| Crystal | Case | Theory | Remark | Interlayer relaxation between cation layers 1 and 2 relative to the bulk (numbered from the surface, averaged over both faces) [%] |
|---|---|---|---|---|
| free-standing (110) slab of tetragonal (P42/nmc) Hf0.5Zr0.5O2 with 2 cation layers | hkl referred to a 3.6×3.6×5.2 Å cell, Hf/Zr alternating planes, in-plane cell optimized but areas taken as cut, clean surfaces | r2SCAN+rVV10 | this method missed its lab check; the film left that phase as it relaxed, and what it became depends on the search | -5.1 |